First-principles data

Task: estimate the BEEF-vdW on rev-vdW-DF2 geometries result for an ordered monolayer of the alkyne C14H26 (R-C≡CH → RCC* + ½ H2, R = dodecyl) on clean Co(0001) (5.44 molecules per nm², 2 per cell) (remark: not checked against measurements; uncertain by about 0.2 μB).
Answer: ΔM_spin of the FM slab upon adsorption -1.0 μB per molecule